Simulation summary

1. cubic Mg6MnS8 [Fm-3m, No. 225]: DFT (r2SCAN) B_0 71 GPa
2. monoclinic Ho2Mn2C3 [C2/m, No. 12]: DFT (r2SCAN) (remark: 4f moments left out) highest magnetic moment on any atom 1.72 μ_B, μ_0M_s 0.00 T, absolute value of the spin polarization at E_F 0.00 %, magnetic energy difference ΔE = E_other − E_FM (lowest-energy other order) -115 meV per magnetic atom
3. SrGa4O7 [C2/c]: AMSET (on r2SCAN's bands) μ_n (photodiode) 40.3 cm²/Vs, hole mobility in the photodiode 1.9 cm²/Vs
4. monoclinic ZrMo2O8 [C2/c, No. 15]: hybrid DFT (HSE06) high-frequency dielectric constant 4.16, lowest zone-center optical phonon frequency 66 cm⁻¹, highest Γ-point phonon frequency including LO–TO splitting 1073 cm⁻¹
5. orthorhombic LaDyIn2O6 [Pmn21, No. 31]: r2SCAN+rVV10 total (electronic + ionic) dielectric constant 20.7
6. orthorhombic Sr(VO)2(PO4)2 [Fdd2, No. 43]: r2SCAN+U (remark: the magnetic order is undecided) total magnetic moment per atom 0.13 μ_B/atom
7. monoclinic Cu2CdGeTe2S2 [C2, No. 5]: B3LYP formation energy -0.41 eV/atom
8. hexagonal Sr3AsP2 [P-62m, No. 189], temperature: 600, bands: hse06, carriers: holes, doping: 19: AMSET without the carriers' screening of phonons (r2SCAN's bands fitted to HSE06's, without spin-orbit coupling) thermoelectric power from AMSET for 10¹⁹ holes/cm³ at 600 K 383 uV/K, maximum p-type power factor at 600 K from AMSET 6.3 μW/(cm K²), (S²σ)_max for hole doping along the highest-PF axis (AMSET, T = 600 K) 9.3 μW/(cm K²), ratio of the maximum p-type power factor along the best axis to the worst-axis power factor at the same carrier concentration (AMSET, 600 K) 1.9, maximum p-type thermoelectric figure of merit at 600 K (assumed κ_L) 0.31
9. orthorhombic CaMgHg [Pnma, No. 62]: DFT (r2SCAN) calculated density 5.69 g/cc, E_hull (compound itself excluded from the hull) -29 meV per atom, cohesive energy per atom 1.87 eV/atom, density of states at the Fermi level 0.59 per eV per atom
10. Ta2Ga4C5 [R-3m]: DFT (r2SCAN) modulus of elasticity in shear 130 GPa, Young's modulus 317 GPa
11. tetragonal Ba2O [P4/nmm, No. 129]: rev-vdW-DF2 V/N 40.0 Å^3/atom
12. hexagonal Zr6ZnPb2 [P-62m, No. 189]: DFT (r2SCAN) modulus of elasticity in shear 58 GPa, Young's modulus 146 GPa
13. monoclinic InNbO4 [P2/c, No. 13]: DFT (r2SCAN) formation energy -2.51 eV/atom
14. monoclinic Ti2V3C4 [C2/m, No. 12]: DFT (r2SCAN) V/N 10.3 Å^3/atom
15. tetragonal HoZnIn5 [P4/mmm, No. 123], (100) face: r2SCAN+rVV10 specific surface energy 0.76 J m-2
16. monoclinic AgSn2As3 [Cc, No. 9]: r2SCAN+rVV10 visible light transmittance of a film 10 nm thick 39 %, plasmonic quality factor −ε_1/ε_2 at 633 nm 0.00, reflectance at 633 nm 38 %, reflectance contrast between polarisations at 633 nm 4 points
17. tetragonal Ga4SnSb2Te [I-42m, No. 121]: DFT (r2SCAN) V/N 29.4 Å^3/atom
18. monoclinic Cu2HgSiSe3S [Cm, No. 8]: r2SCAN+rVV10 calculated density 6.08 g/cc, E_hull (compound itself excluded from the hull) 11 meV per atom, cohesive energy per atom 3.49 eV/atom
19. tetragonal Sc2Pt4GaGe [P4/mmm, No. 123]: DFT (r2SCAN) CIELAB a* − b* -3.4
20. orthorhombic Ti4SiN2 [Cmcm, No. 63]: DFT-PBEsol V/N 11.8 Å^3/atom
21. tetragonal Li2CdTiO4 [I-42m, No. 121]: r2SCANh formation energy -2.43 eV/atom
22. monoclinic Mg2Si2Sb3P [C2, No. 5]: r2SCANh total magnetic moment per atom 0.00 μ_B/atom
23. hexagonal PtPb, (11-20) face: DFT (r2SCAN) specific surface energy 0.81 J m-2
24. tetragonal MoPt [P4/mmm, No. 123]: DFT (r2SCAN) modulus of elasticity in shear 160 GPa, Young's modulus 404 GPa
25. monoclinic Ba2GaGeN [P21/m, No. 11]: r2SCAN, with independent particles k_film(248 nm) 1.73, film RI at 248 nm 1.87
26. In2GeTe [I-42d]: DFT (r2SCAN) max. principal κ_L (300 K, BTE, r2SCAN) 5.71 W/m-K
27. NaO3 [Imm2]: r2SCAN+U total magnetic moment per atom 0.00 μ_B/atom
28. rhombohedral Mg3TeO6 [R-3, No. 148], (14-50) face: r2SCAN+rVV10 specific surface energy 1.68 J m-2
29. rhombohedral Bi8S3 [R-3m, No. 166]: r2SCAN+rVV10 modulus of elasticity in shear 19 GPa, Young's modulus 49 GPa
30. BaAg3Al2 [Cmcm]: r2SCAN+rVV10 B_0 64 GPa
31. tetragonal CePd5Al2 [I4/mmm, No. 139]: r2SCAN+rVV10 theoretical band gap 0.00 eV [measured: band gap = 0 eV (ZrNi2Al5 type, a metal, no gap)]
32. La2FeAlO6 [R-3]: DFT (r2SCAN) V/N 11.6 Å^3/atom